DFT results

## RaO (110) surface (space group Fm-3m), slab thickness = 10.0 Å
SCAN+rVV10 results
calculated VBM–CBM gap: 1.23 eV

## stannite Cu<sub>2</sub>HgSiTe<sub>4</sub> (100) surface, slab thickness = 15.2 Å
HSE12 results
calculated VBM–CBM gap: 0.48 eV

## La<sub>2</sub>FePdO<sub>6</sub> (11-20) surface (space group R-3), slab thickness = 8.5 Å
HISS results
remark: not the ground state
calculated VBM–CBM gap: 1.11 eV

## Y<sub>4</sub>ZnAl<sub>3</sub> (110) surface (space group P4/mmm), slab thickness = 5.0 Å
DFT-HSE06 results
calculated VBM–CBM gap: 0.00 eV

## TaAuAl (space group P4/nmm)
TASK results
calculated VBM–CBM gap: 0.00 eV

## MgZn<sub>2</sub>Se<sub>2</sub>Te (space group Imm2)
HLE17 results
calculated VBM–CBM gap: 1.98 eV

## MnNi<sub>2</sub>S<sub>6</sub> (space group C2/m), atomically thin sheet, 2L
DFT-HSE06 results
calculated VBM–CBM gap: 0.59 eV

## Ti<sub>6</sub>C<sub>2</sub>O (001) surface (space group P4<sub>2</sub>/mnm), slab thickness = 4.6 Å
DFT-HSE06 results
calculated VBM–CBM gap: 0.00 eV